Computed values

Q: What does r2SCAN+rVV10 give for YCu2Sb2O4Se2 [I4/mmm]?
A: The absorption of a small sphere in water (400 to 700 nm) is 8.3 μm²/μm³ and the absorption of a small sphere in water (700 to 1350 nm) is 9.3 μm²/μm³.

Task: estimate the r²SCAN result for YPdPtIn [P-6m2].
Answer: absorption of a small sphere in water (400 to 700 nm) 25 μm²/μm³ and absorption of a small sphere in water (700 to 1350 nm) 5.6 μm²/μm³

Task: estimate the r2SCAN+rVV10 result for Bi3Te [Pmmn].
Answer: absorption of a small sphere in water (400 to 700 nm) 4.2 μm²/μm³ and absorption of a small sphere in water (700 to 1350 nm) 0.84 μm²/μm³

Q: What does r²SCAN give for Cu6TiNbS8 [P-4m2]?
A: The absorption of a small sphere in water (400 to 700 nm) is 3.7 μm²/μm³ and the absorption of a small sphere in water (700 to 1350 nm) is 1.4 μm²/μm³.

Task: estimate the r²SCAN result for Ca2Fe2Co3C4 [Fmmm].
Answer: absorption of a small sphere in water (400 to 700 nm) 15 μm²/μm³ and absorption of a small sphere in water (700 to 1350 nm) 4.0 μm²/μm³

Q: What does r²SCAN give for Sr2Cu2Si [C2/c]?
A: The absorption of a small sphere in water (400 to 700 nm) is 26 μm²/μm³ and the absorption of a small sphere in water (700 to 1350 nm) is 5.6 μm²/μm³.

Task: estimate the r²SCAN result for In2Ga4Sn [Cmmm].
Answer: absorption of a small sphere in water (400 to 700 nm) 2.8 μm²/μm³ and absorption of a small sphere in water (700 to 1350 nm) 0.85 μm²/μm³

Task: estimate the r²SCAN result for LaZn3Ge2 [C2/m].
Answer: absorption of a small sphere in water (400 to 700 nm) 11 μm²/μm³ and absorption of a small sphere in water (700 to 1350 nm) 4.3 μm²/μm³

Task: estimate the r²SCAN result for Co3FeS4 [P-43m].
Answer: absorption of a small sphere in water (400 to 700 nm) 21 μm²/μm³ and absorption of a small sphere in water (700 to 1350 nm) 5.5 μm²/μm³

Q: What does r2SCAN+rVV10 give for Ba3Mg2Bi2Sb2 [C2/m]?
A: The absorption of a small sphere in water (400 to 700 nm) is 7.3 μm²/μm³ and the absorption of a small sphere in water (700 to 1350 nm) is 1.0 μm²/μm³.

Task: estimate the r²SCAN result for HfTa4B6 [Cmmm].
Answer: absorption of a small sphere in water (400 to 700 nm) 14 μm²/μm³ and absorption of a small sphere in water (700 to 1350 nm) 4.8 μm²/μm³

Task: estimate the r²SCAN result for Ba3Zn4Si4 [Immm].
Answer: absorption of a small sphere in water (400 to 700 nm) 13 μm²/μm³ and absorption of a small sphere in water (700 to 1350 nm) 5.5 μm²/μm³

Q: What does r²SCAN give for Nb5Ge3 [I4/mcm]?
A: The absorption of a small sphere in water (400 to 700 nm) is 13 μm²/μm³ and the absorption of a small sphere in water (700 to 1350 nm) is 5.3 μm²/μm³.

Q: What does r²SCAN give for MgAgAs [Pnma]?
A: The absorption of a small sphere in water (400 to 700 nm) is 7.2 μm²/μm³ and the absorption of a small sphere in water (700 to 1350 nm) is 1.5 μm²/μm³.

Task: estimate the r²SCAN result for Sc2Rh5P2 [P4/mmm].
Answer: absorption of a small sphere in water (400 to 700 nm) 14 μm²/μm³ and absorption of a small sphere in water (700 to 1350 nm) 3.7 μm²/μm³

Q: What does r²SCAN give for Fe3Co [Cmcm]?
A: The absorption of a small sphere in water (400 to 700 nm) is 14 μm²/μm³ and the absorption of a small sphere in water (700 to 1350 nm) is 5.7 μm²/μm³.

Q: What does r²SCAN give for DyPdPb [P-62m]?
A: The absorption of a small sphere in water (400 to 700 nm) is 14 μm²/μm³ and the absorption of a small sphere in water (700 to 1350 nm) is 3.4 μm²/μm³.

Q: What does r²SCAN give for Ca3Pt2 [P-3m1]?
A: The absorption of a small sphere in water (400 to 700 nm) is 23 μm²/μm³ and the absorption of a small sphere in water (700 to 1350 nm) is 7.0 μm²/μm³.

Task: estimate the r²SCAN result for Ca4PtBi [C2/c].
Answer: absorption of a small sphere in water (400 to 700 nm) 24 μm²/μm³ and absorption of a small sphere in water (700 to 1350 nm) 11 μm²/μm³

Q: What does r²SCAN give for LaNiRhGaAs [P4/nmm]?
A: The absorption of a small sphere in water (400 to 700 nm) is 21 μm²/μm³ and the absorption of a small sphere in water (700 to 1350 nm) is 7.1 μm²/μm³.

Q: What does r²SCAN give for SrGe2 (strontium digermanide) [P63mc]?
A: The absorption of a small sphere in water (400 to 700 nm) is 6.9 μm²/μm³ and the absorption of a small sphere in water (700 to 1350 nm) is 1.6 μm²/μm³.

Q: What does r²SCAN give for Ca7Ag2Au2 [Imm2]?
A: The absorption of a small sphere in water (400 to 700 nm) is 55 μm²/μm³ and the absorption of a small sphere in water (700 to 1350 nm) is 5.0 μm²/μm³.

Task: estimate the r²SCAN result for CoPaON [P4/mmm].
Answer: absorption of a small sphere in water (400 to 700 nm) 11 μm²/μm³ and absorption of a small sphere in water (700 to 1350 nm) 7.8 μm²/μm³

Task: estimate the r²SCAN result for Sr3Cu2In7 [R-3m].
Answer: absorption of a small sphere in water (400 to 700 nm) 18 μm²/μm³ and absorption of a small sphere in water (700 to 1350 nm) 4.2 μm²/μm³